Simulation summary

Ir2MnAl in I4/mmm was studied in r2SCAN with spin-orbit coupling, self-consistent, where its self-consistent anisotropy constant K in r2SCAN equals -2.42 MJ/m³ and its self-consistent anisotropy energy per magnetic atom in r2SCAN equals -0.824 meV. Within r2SCAN with spin-orbit coupling, self-consistent, FeTiOsO6 in P312 is found to have a self-consistent anisotropy constant K in r2SCAN of 16.86 MJ/m³ and a self-consistent anisotropy energy per magnetic atom in r2SCAN of 4.970 meV.